Simulation summary

cubic caesium silver bismuth bromide (ε$_{biax}$ = +3% in the (111) plane) was studied in PBEsol+D3(BJ), where its volume equals 34.5 Å³ per atom.